DFT results

r2SCAN gives LaSF (space group P4/nmm) an onset of strong absorption (10 per μm) of 3.795 eV, a reflectance at 589 nm of 18.10 %, a refractive index at 589 nm of 2.481, an extinction coefficient at 589 nm of 0.004, a refractive index at 193 nm of 2.812 and an extinction coefficient at 193 nm of 1.369. Experiment gives it a refractive index of 2.06 (at 589 nm, middle principal value).
r2SCAN predicts that Rb4KI5 (space group Immm) has a shear modulus (Hill average) of 5.70 GPa, a Young's modulus (Hill average) of 14.62 GPa, a Poisson's ratio (Hill average) of 0.283, a longitudinal speed of sound in a polycrystal of 2.353 km/s and a transverse speed of sound in a polycrystal of 1.293 km/s.
OFR2 predicts that NbCoPb (space group P-62m) has a density of states within about 0.2 eV of the Fermi level of 0.950 states/eV per atom, a spin polarisation near the Fermi level of 7.67 % and a largest spin moment on one atom of 0.682 μB.
r2SCAN predicts that In2Al6Sb5As3 (space group P3m1) ((0001)-plane biaxial strain: -1.5%, cell clamped out of plane) has a mean distance to the nearest neighbour of 2.573 Å, a shortest distance from As to its first shell of neighbours of 2.447 Å and a longest distance from As to its first shell of neighbours of 2.646 Å.
HSE06 predicts that Zr8Ir5RhPd2 (space group Cm) has a density of states within about 0.4 eV of the Fermi level of 0.551 states/eV per atom.
vdW-DF3-opt1 gives Te (space group Pm-3m) a density of states within about 0.2 eV of the Fermi level of 0.591 states/eV per atom and a mean Fermi velocity of 15.17 10⁵ m/s.
PBEsol gives PtPd3Ni4 (space group Cm) (ferromagnetically ordered) a lattice constant a of 11.15 Å, a lattice constant b of 2.666 Å, a lattice constant c of 8.698 Å, a density of 12.21 g/cm³, a mean distance to the nearest neighbour of 2.521 Å and a β of the conventional cell of 128.0 °.
PBEsol gives CeCuHf2N4 (space group Cmcm) (+1.6% (001) biaxial strain) a longest distance from Hf to its first shell of neighbours of 2.327 Å and a strain normal to the (001) plane of -0.894 %.
HSE06 predicts that MgGa2SnN4 (space group Pmm2) (-3.6% axial strain in the [010] direction) has a lattice constant a of 3.276 Å, a lattice constant b of 6.355 Å, a lattice constant c of 4.755 Å, a density of 5.677 g/cm³, a mean distance to the nearest neighbour of 1.957 Å and a shortest distance from Ga to its first shell of neighbours of 1.878 Å.
PBEsol gives Mg2ZrTiO6 (space group R3) (+2% biaxial strain in the (11-20) plane) a volume of 11.0 Å³ per atom.
r2SCAN+rVV10+SOC predicts that Y2Cr2C3 (space group C2/m) (+2% (001) biaxial strain) has a density of states within about 0.2 eV of the Fermi level of 0.642 states/eV per atom.
r2SCAN+SOC predicts that Sn2PbBi2 (space group I4/mmm) (cell parameters taken from Sn2HgBi2) has a calculated band gap of 0.00 eV.
PBEsol gives Zn3S2Se (space group P63mc) (external pressure of 4 GPa) a change in volume of -4.781 %.
PBEsol predicts that CoNi7B4 (space group Amm2) has a volume of 8.5 Å³ per atom.
LDA predicts that FeCoPtPd (space group Pmmm) (remark: doubtful: it includes the strain energy of another functional's geometry) has an energy of formation of -0.04 eV per atom.
LDA predicts that Sr2AgAuBi2 (space group P-4m2) (-2% axial strain in the [100] direction) has a density of states within about 0.2 eV of the Fermi level of 0.106 states/eV per atom.
PET-OMat-S (machine-learned potential) predicts that MnFe6Pd (space group Pmm2) has a volume of 12.2 Å³ per atom.
LDA gives TaMo2S4 (space group C2/m) a calculated band gap of 0.00 eV.
r2SCAN predicts that In2Sn (space group Fm-3m) has a volume of 30.8 Å³ per atom.
GLLB-SC predicts that Ga4SiC4 (space group P63mc) (+1.5% biaxial strain in the (0001) plane, other dimensions held) has a hole mass (harmonic mean over directions) of 0.450 m_e.
r2SCAN gives MoPd12 (space group Im-3) a Poisson's ratio (Hill average) of 0.365, a longitudinal speed of sound in a polycrystal of 4.625 km/s, a transverse speed of sound in a polycrystal of 2.135 km/s and an elastic Debye temperature of 287.4 K.
HSE06 gives Nb2WTa5 (space group Imm2) (remark: doubtful: it includes the strain energy of another functional's geometry) an energy of formation of -0.02 eV per atom.
r2SCAN predicts that Sc2Cu9Ga (space group P4/mmm) has a density of states within about 0.4 eV of the Fermi level of 0.498 states/eV per atom, a shear modulus (Hill average) of 44.80 GPa, a Young's modulus (Hill average) of 119.9 GPa, an elastic constant C11 of 181.8 GPa, an elastic constant C12 of 75.17 GPa and an elastic constant C13 of 114.1 GPa.
PBEsol gives γ-Ca2SiO4 (space group Pnma) an energy of formation of -3.17 eV per atom. As measured, Ca2SiO4 (Pnma) has a formation enthalpy of -539 kcal/mol, or -3.339 eV/atom (γ, single crystal, 298 K).